* zinc oxide: DFT-PBE effective mass of electrons 0.13 m0 [measured: electron mass = 0.27 m_e (mean value)]
* Ca3P2 [P-3m1], +2% uniaxial strain along [11-20]: AM05 effective mass of electrons 0.50 m0